DFT results

Task: estimate the rev-vdW-DF2 result for the reaction Ru(CH2CHCH2)2(cod)* → Ru(cyclo[CCH2CH2CHCHCH2CH2CH])(CH2CHCH2)2* + H* on Ru(0001) precovered with 7.5 NH per nm² (1.59 nm² cell, cod: 1,5-cyclooctadiene) (remark: this method missed its lab check on clean surfaces' barriers; the layer has a lower arrangement that the search missed; it binds differently on the clean surface).
Answer: transition-state destabilisation relative to the clean surface, both energies referenced to the gas (positive = less stable) 1.23 eV